Na5H4F (space group C2/m) by PET-MAD-S 1.6 (machine-learned potential) => average volume per atom 13.2 Å3/atom
LiBaAlF$_{6}$ (space group P312) by DFT-HSE06 => calculated VBM–CBM gap 9.26 eV
Rb$_{3}$K$_{3}$Cd$_{6}$AsP$_{5}$ (space group P31m) by DFT-r2SCAN => calculated VBM–CBM gap 0.58 eV
Y$_{4}$BiTe$_{3}$ (space group I4/mmm), (100) facet, film 15.3 angstroms in thickness by DFT-HSE06 (remark: doubtful: it includes the strain energy of another functional's geometry) => specific surface energy 0.38 J m⁻²
trirutile NiTa$_{2}$O$_{6}$, substitutional arsenic on the nickel site (As$_{\mathrm{Ni}}$), 1/4 substitution by DSH => calculated largest eigenvalue gap in the neighborhood of the Fermi level 3.057 eV, calculated highest occupied to lowest unoccupied eigenvalue gap 0.000 eV, total spin magnetic moment of the cell 5 μ_B, highest spin moment of any atom 1.850 μ_B
Ti9FeAu17 (space group I4mm) by DFT-PBEsol => DOS near E$_{F}$ (about ±0.4 eV) 0.541 states/eV per atom
Pb$_{4}$SnSe$_{2}$STe$_{2}$ (space group Amm2) by DFT-r2SCAN => ΔH$_{f}$ -0.51 eV atom⁻¹
MoGe$_{2}$ (space group P6$_{2}$22), (11$\bar{2}$0) facet, film 8.8 angstroms in thickness by DFT-r2SCAN => calculated VBM–CBM gap 0.00 eV; vs expt.: bulk MoGe2 (phase not stated): band gap = 0 eV (metallic, no gap)
Pd$_{13}$Sn$_{2}$ (space group P$\bar{1}$), neutral tin vacancy (V$_{\mathrm{Sn}}$), Pd-rich case, periodic cell with 30 atoms by r2SCAN+D3(BJ)-ATM (remark: doubtful: it includes the strain energy of another functional's geometry) => energy of formation 1.63 eV
LuPd$_{2}$Si (space group Pnma) by DFT-HSE06 => DOS near E$_{F}$ (about ±0.4 eV) 0.281 states/eV per atom
BaRh$_{2}$Ge$_{2}$ (space group I4/mmm) by DFT-HSE06 => DOS near E$_{F}$ (about ±0.2 eV) 0.194 states/eV per atom
hexagonal YGaO$_{3}$ (space group P6$_{3}$cm), substitutional cadmium on the gallium site (Cd$_{\mathrm{Ga}}$), 1/6 substitution by rVV10 => total spin magnetic moment of the cell 1.001 μ_B, highest spin moment of any atom 0.147 μ_B
Ca$_{2}$ZrSnS$_{6}$ (space group P2$_{1}$/c) by DFT-PBEsol (remark: doubtful) => average high-frequency dielectric constant 10.04, directionally averaged long-wavelength refractive index 3.169
ordered Ga$_{0.75}$Al$_{0.25}$P (space group P3m1), substitutional nickel on the aluminum site (Ni$_{\mathrm{Al}}$) (site 1 of 2), 1/6 substitution by DFT-r2SCAN (remark: doubtful: the moment doesn't fit the electron count, so bands are partly filled on this k-mesh) => total spin magnetic moment of the cell 2.75 μ_B, highest spin moment of any atom 1.260 μ_B
VPdAu (space group I4mm), (110) facet, film 5.8 angstroms in thickness by DFT-HSE06 => DOS near E$_{F}$ (about ±0.2 eV) 0.396 states/eV per atom
SrCu3O4 (space group Pm-3n), Ga substituting for Cu, 1 in 12 by vdW-DF-cx (remark: doubtful: it includes the strain energy of another functional's geometry) => substitutional energy -1.86 eV
W$_{2}$MoSiC$_{4}$ (space group P3m1), substitutional boron on the carbon site (B$_{\mathrm{C}}$) (next to 3 Mo and 1 W), 1/16 substitution by r2SCAN+SOC => DOS near E$_{F}$ (about ±0.4 eV) 0.451 states/eV per atom
Y$_{4}$AgAl$_{3}$ (space group P4/mmm), (110) facet, film 12.6 angstroms in thickness by DFT-r2SCAN => mean nearest-neighbour distance 3.065 Å, slab thickness between the outermost nuclei 10.51 Å, closest atom–atom distance 2.962 Å
LiAgGa$_{2}$S$_{4}$ (space group I$\bar{4}$), substitutional gold on the silver site (Au$_{\mathrm{Ag}}$), 1/4 substitution by SevenNet-l3i5+D3(BJ) (machine-learned potential) => substitutional energy 0.77 eV
Sr$_{3}$Rh$_{2}$Zn (space group R$\bar{3}$c) by DFT-r2SCAN => a 8.785 Å, c-axis length 14.90 Å
Ca6SiGeO2 (space group Fm-3m) by MACE-MPA-0+D3(BJ) (machine-learned potential) => average volume per atom 21.0 Å3/atom
Ca$_{2}$TeCl$_{2}$ (space group P$\bar{3}$m1), substitutional antimony on the tellurium site (Sb$_{\mathrm{Te}}$), 1/6 substitution by DFT (LDA) (remark: doubtful: the moment doesn't fit the electron count, so bands are partly filled on this k-mesh) => total spin magnetic moment of the cell 0.556 μ_B, highest spin moment of any atom 0.332 μ_B
tetragonal AlZnCu2Te4 (space group I-42m), neutral V_{Cu} center, 32-atom cell by DFT-r2SCAN => avg. 1NN radial relaxation around the defect (+ outward, − inward) -0.080 Å, max. displacement of host atoms 0.081 Å
Cu$_{2}$HgSiS$_{2}$Te$_{2}$ (space group C2), substitutional lead on the copper site (Pb$_{\mathrm{Cu}}$), 1/8 substitution by DFT-HSE06 (remark: doubtful) => substitutional energy 1.45 eV
Co$_{2}$ZnSn$_{4}$ (space group R$\bar{3}$m) by BLYP => calculated VBM–CBM gap 0.00 eV
CdTiTeO$_{6}$ (space group P312), (11$\bar{2}$0) facet, film 7.7 angstroms in thickness by DFT-HSE06 => calculated VBM–CBM gap 3.59 eV
CrRh$_{3}$ (space group Pm$\bar{3}$m) by DFT-r2SCAN => DOS near E$_{F}$ (about ±0.4 eV) 1.027 states/eV per atom, spin polarisation near the Fermi level 24.55 %, highest spin moment of any atom 2.866 μ_B
GaAlO$_{3}$ (space group Cm), substitutional mercury on the gallium site (Hg$_{\mathrm{Ga}}$) (site 2 of 3), 1/9 substitution by DFT (LDA) (remark: doubtful: it includes the strain energy of another functional's geometry) => substitutional energy 5.17 eV
HfCuAl$_{5}$ (space group P4/mmm) by DFT-r2SCAN => DOS near E$_{F}$ (about ±0.4 eV) 0.399 states/eV per atom
In5AsSb4 (space group Cm), neutral Sb vacancy (site 2 of 4), 30-atom cell, from the pure elements by DFT-HSE06 (remark: doubtful: it includes the strain energy of another functional's geometry) => energy of formation 2.83 eV
CaBi2TiO6 (space group R3), Cd substituting for Bi (3-fold site), 1 in 6 by DFT-r2SCAN => a 5.720 Å, c-axis length 14.65 Å, doped-site bond distance d$_{avg}$, averaged over the 3 nearest neighbours 2.329 Å, ΔV/V (per-atom volumes) -1.837 %
Rb$_{4}$AuBr$_{3}$ (space group Cmmm), neutral bromine vacancy (V$_{\mathrm{Br}}$) (site 1 of 2), 32 atoms per supercell by HSE12s => calculated largest eigenvalue gap in the neighborhood of the Fermi level 2.717 eV, calculated highest occupied to lowest unoccupied eigenvalue gap 0.152 eV, total spin magnetic moment of the cell 1 μ_B, highest spin moment of any atom 0.023 μ_B